We ran r²SCAN on Ta$_{2}$Pt$_{3}$Se$_{8}$ in Pbam and found that its magnetic moment is 0.00 μB per atom. We ran r²SCAN on HfIrZn in Pnma and found that its magnetic moment is 0.00 μB per atom.